Computed values

Sr4Te3 in #166 by r2SCAN+rVV10 => magnetic moment 0.0 μB/atom
Sr10As2Se7 in #14 by r²SCAN => magnetic moment 0.0 μB/atom
MgAl2TeSe3 in #8 by r2SCAN+rVV10 => magnetic moment 0.0 μB/atom
Ti2TaGe2C2 in #166 by r²SCAN => magnetic moment 0.0 μB/atom